tetragonal perovskite BaTiO₃, Si-on-O substitution (SiO), substitutional 1b site bonded to 2 Ti, mean bond length at the site 2.05 Å, chemical-potential limit that minimises the formation energy, μ_Si − μ_Si(elemental) = -0.73 eV, μ_O − μ_O(elemental) = -5.08 eV by r2SCAN with HSE06 band edges + a hydrogenic model with r2SCAN's band mass (remark: the perfect host is probably unstable at 0 K; not checked against measurements) => formation energy at the VBM for charge state +1 2.07 eV, formation energy at the VBM for charge state 0 5.38 eV
hydroxylated α-cristobalite SiO₂(101) (4.9 OH/nm², single silanols), etch step (*CH2)2(*O)SiF + HF(g) → (*CH2)2SiF2 + *OH (HF breaking the Si-O back bond; CH2 in place of two of the site's O neighbours), lateral cell size: 1.63 nm² by r2SCAN+rVV10 => Si-F distance at the transition state (a bond that the reaction forms) 2.08 Å, O-H distance at the transition state (a bond that the reaction forms) 1.06 Å, scissile F–H bond length in the transition structure 1.37 Å, scissile Si–O bond length in the transition structure 1.80 Å, lower limit for the imaginary reaction-coordinate frequency of the activated complex 308 cm⁻¹